Simulation summary

At the PBE+rVV10L level, TaAlO₄ (#7) (remark: doubtful: it includes the strain energy of another functional's geometry) shows an energy relative to the Pnc2 phase of -0.440 meV per atom.
At the LDA+U level, VOF₃ (#14) (remark: doubtful: it includes the strain energy of another functional's geometry) shows an energy relative to the Pnc2 phase of -80.48 meV per atom.